Calculated properties

crystal	functional	remark	result	lab value
cubic Laves phase NdPt2(100)/orthorhombic SrSnO3(101) Schottky contact, fit 3	r2SCAN+rVV10 with HSE06 band edges	this method failed a lab check: a barrier's change between two metals on one substrate; 4f levels left out	n-type barrier height 0.0396 eV; p-type barrier height 3.53 eV	-
P4/nmm HfSiS(001) on I41/a CaWO4(101)	r2SCAN+rVV10 with HSE06 band edges	this method failed a lab check: a barrier's change between two metals on one substrate	n-type barrier height 3.20 eV; p-type barrier height 2.38 eV	-
fcc Pt(100)/cubic ZnS(100) Schottky contact, fit 2	r2SCAN+rVV10 with HSE06 band edges	this method failed a lab check: a barrier's change between two metals on one substrate	n-type barrier height 1.75 eV; p-type barrier height 1.66 eV	Pt on ZnS: Schottky barrier for electrons = 1.84 eV (300 K)
C40 TaGe2(10-11)/hexagonal AlN(10-10) Schottky contact, fit 2	r2SCAN+rVV10 with HSE06 band edges	this method failed a lab check: a barrier's change between two metals on one substrate	n-type barrier height 2.62 eV; p-type barrier height 3.02 eV	-
a-Lu0.6P0.4O1.16N0.5 on a 4H-SiC substrate	r2SCAN with hybrid band edges	a learned potential made the glass; this method failed a lab check: barrier for electrons	conduction-band offset ΔE_c (Lu0.6P0.4O1.16N0.5 relative to 4H-SiC) 1.54 eV	-
hexagonal Co(0001)/SiO2(101) [I-42d] Schottky contact	r2SCAN+rVV10 with HSE06 band edges	this method failed a lab check: a barrier's change between two metals on one substrate	n-type barrier height 3.09 eV; p-type barrier height 4.74 eV	-
cubic BaNbO3(110)/rhombohedral BaGeF6(01-12) Schottky contact	r2SCAN+rVV10 with HSE06 band edges	this method failed a lab check: a barrier's change between two metals on one substrate	n-type barrier height 1.05 eV; p-type barrier height 7.51 eV	-
α-Al(111)/rhombohedral Cs2O(0001) Schottky contact	r2SCAN+rVV10 with HSE06 band edges	this method failed a lab check: a barrier's change between two metals on one substrate	n-type barrier height 1.65 eV; p-type barrier height 0.616 eV	-
cubic TaN(100)/monoclinic Sc2Si2O7(010) Schottky contact	r2SCAN+rVV10 with HSE06 band edges	this method failed a lab check: a barrier's change between two metals on one substrate	n-type barrier height 1.69 eV; p-type barrier height 4.70 eV	-
cubic Co2MnSi(110)/cubic ZnAl2O4(110) Schottky contact	r2SCAN+rVV10 with HSE06 band edges	this method failed a lab check: a barrier's change between two metals on one substrate	n-type barrier height 2.15 eV; p-type barrier height 3.89 eV	-
hexagonal Mn5Ge3(0001)/trigonal ZrS2(0001) Schottky contact	r2SCAN+rVV10 with HSE06 band edges	this method failed a lab check: a barrier's change between two metals on one substrate	n-type barrier height 0.232 eV; p-type barrier height 1.44 eV	-
BeTe(001) with a Sc3Si5 overlayer	r2SCAN with HSE06 band edges	this method failed a lab check: a barrier's change between two contacts on one III–V crystal; this method failed a lab check: a barrier's change between two nitrides or other such compounds on Si or Ge	n-type barrier height 2.03 eV; p-type barrier height 0.382 eV	-
hexagonal Co(0001)/cubic CuI(110) Schottky contact	r2SCAN+rVV10 with HSE06 band edges	this method failed a lab check: a barrier's change between two metals on one substrate	n-type barrier height 1.36 eV; p-type barrier height 1.19 eV	-
L21 Co2FeAl(100)/rock-salt MgO(100) Schottky contact	r2SCAN+rVV10 with HSE06 band edges	this method failed a lab check: a barrier's change between two metals on one substrate	n-type barrier height 2.59 eV; p-type barrier height 4.10 eV	-
fcc Pt(111)/tetragonal KInTe2(110) Schottky contact	r2SCAN+rVV10 with HSE06 band edges	this method failed a lab check: a barrier's change between two metals on one substrate	n-type barrier height 0.621 eV; p-type barrier height 0.989 eV	-
rutile RuO2(110)/cubic SrO(100) Schottky contact	r2SCAN+rVV10 with HSE06 band edges	this method failed a lab check: a barrier's change between two metals on one substrate	n-type barrier height 3.56 eV; p-type barrier height 1.22 eV	-
cubic FeCo(110)/orthorhombic BaTiO3(010) Schottky contact	r2SCAN+rVV10 with HSE06 band edges	this method failed a lab check: a barrier's change between two metals on one substrate	n-type barrier height 0.125 eV; p-type barrier height 3.39 eV	-
D88 Ti5Si3(10-10)/rhombohedral InF3(10-14) Schottky contact	r2SCAN+rVV10 with HSE06 band edges	this method failed a lab check: a barrier's change between two metals on one substrate	n-type barrier height 1.08 eV; p-type barrier height 5.35 eV	-
Fm-3m LaBi(100) on Fm-3m KBr(100)	r2SCAN+rVV10 with HSE06 band edges	this method failed a lab check: a barrier's change between two metals on one substrate	n-type barrier height 1.10 eV; p-type barrier height 4.41 eV	-
fcc Pb(110)/hexagonal AlN(11-20) Schottky contact	r2SCAN+rVV10 with HSE06 band edges	this method failed a lab check: a barrier's change between two metals on one substrate	n-type barrier height 2.69 eV; p-type barrier height 2.95 eV	-
α-Al(111)/α-B6O(0001) Schottky contact, fit 2	r2SCAN+rVV10 with HSE06 band edges	this method failed a lab check: a barrier's change between two metals on one substrate	n-type barrier height 0.0283 eV; p-type barrier height 2.78 eV	-
a-Al2Sn2O7 on a GaN substrate	r2SCAN with hybrid band edges	a learned potential made the glass; this method failed a lab check: barrier for electrons	conduction-band offset ΔE_c (Al2Sn2O7 relative to GaN) -0.0960 eV	-
I4/mmm HfH2(112) on F-43m BeS(100), fit 2	r2SCAN+rVV10 with HSE06 band edges	this method failed a lab check: a barrier's change between two metals on one substrate	n-type barrier height 1.06 eV; p-type barrier height 3.02 eV	-
SiGe(100) with a CaSi overlayer	r2SCAN with HSE06 band edges	-	n-type barrier height 0.706 eV; p-type barrier height 0.329 eV	-
Fm-3m Co2MnSn(100) on Pm-3m BaZrO3(100)	r2SCAN+rVV10 with HSE06 band edges	this method failed a lab check: a barrier's change between two metals on one substrate	n-type barrier height 1.51 eV; p-type barrier height 3.17 eV	-
orthorhombic HfSi2(010)/α-CdP2(100) Schottky contact	r2SCAN+rVV10 with HSE06 band edges	this method failed a lab check: a barrier's change between two metals on one substrate	n-type barrier height 1.03 eV; p-type barrier height 1.09 eV	-
Si(111) with a WSi2 overlayer	r2SCAN with HSE06 band edges	-	n-type barrier height 0.588 eV; p-type barrier height 0.531 eV	WSi2 on Si: Schottky barrier for electrons = 0.65 eV (n-type), Schottky barrier for holes = 0.43 eV (p-type)
monolayer antimonene on a graphite electrode	r2SCAN+rVV10 with HSE06 band edges	this method failed a lab check: a barrier's change between two contacts, against spectra	n-type barrier height 1.20 eV; p-type barrier height 0.272 eV	-
CaSnO3(001)–Ir(111) interface	r2SCAN+rVV10 with HSE06 band edges	-	n-type barrier height 1.22 eV	-
cubic TaC(100)/cubic SrSe(100) Schottky contact	r2SCAN+rVV10 with HSE06 band edges	this method failed a lab check: a barrier's change between two metals on one substrate	n-type barrier height 0.601 eV; p-type barrier height 2.34 eV	-
Im-3m Fe(111) on R-3m CdCl2(0001)	r2SCAN+rVV10 with HSE06 band edges	this method failed a lab check: a barrier's change between two metals on one substrate	n-type barrier height 0.0863 eV; p-type barrier height 4.78 eV	-
orthorhombic SrSn(111)/rhombohedral BaSnF6(11-20) Schottky contact	r2SCAN+rVV10 with HSE06 band edges	this method failed a lab check: a barrier's change between two metals on one substrate	n-type barrier height 0.172 eV; p-type barrier height 7.58 eV	-